DFT-HSE06 predicts that VW₂CN₂(112̄0) (P6̄m2) (8.5 Å thick film) has a calculated band gap of 0.00 eV.
optB86b-vdW predicts that TiVN(112̄0) (P3m1) (8.7 Å thick film) has a calculated band gap of 0.00 eV.
TASK predicts that BaAgSi(001) (P2₁3) (13.6 Å thick film) has a calculated band gap of 0.00 eV.
QSGW gives B₄As₃P (P4̄3m) a calculated band gap of 1.90 eV.
HISS predicts that Fe₄Rh₅Zn(101) (P4/mmm) (11.6 Å thick film) has a calculated band gap of 0.00 eV.
HSEsol gives MgMo₂Si₂ (P4/mbm) a calculated band gap of 0.00 eV.
LAK gives Pb7S5Se2 (P-1) a calculated band gap of 1.04 eV.
DFT-PBEsol predicts that K₃F₂Br(100) (Immm) (8.5 Å thick film) has a calculated band gap of 3.86 eV.